Simulation summary

At the DFT (r2SCAN) level, the Σ99 (557)[1-10] symmetric tilt grain boundary in fcc Al shows a nearest-neighbour Al–Al spacing (minimum) of 2.67 Å.